Calculated properties

MgZnO2 in R3m ((0001)-plane biaxial strain: +1.6%, cell clamped out of plane) was studied in PBEsol (remark: without LO-TO splitting), where its highest zone-center phonon equals 522 cm-1.
Ba4PbSn5O15 in P4/mmm was studied in PBE, where its density equals 7.329 g/cm³, its mean distance to the nearest neighbour equals 2.249 Å, its lattice constant a equals 4.162 Å, its lattice constant c equals 20.80 Å and its mean distance from the Sn site to its 6 nearest neighbours equals 2.081 Å.
InGaN2 in P3m1 was studied in PBEsol (remark: without LO-TO splitting), where its highest zone-center phonon equals 646 cm-1.
Within PET-OMat-S (machine-learned potential), Sn4S5Se3 in Cm (under biaxial strain of -0.5% in the (001) plane) is found to have a volume of 25.4 Å³/atom.
Within PBE, Sr2TiHfO6 in P4/mmm is found to have a density of 6.209 g/cm³, a mean distance to the nearest neighbour of 2.164 Å, a lattice constant a of 5.714 Å and a lattice constant c of 4.076 Å.
TiWN2 in P4/mmm was studied in r²SCAN (remark: doubtful), where its mean Fermi velocity equals 6.539 10⁵ m/s.
Cd2OS in P3m1 (under biaxial strain of +1.2% in the (0001) plane) was studied in PBEsol, where its volume equals 20.3 Å³/atom.
PbC11 in P-6m2 was studied in r2SCAN+rVV10, where its density of states within about 0.4 eV of the Fermi level equals 0.094 states/eV per atom.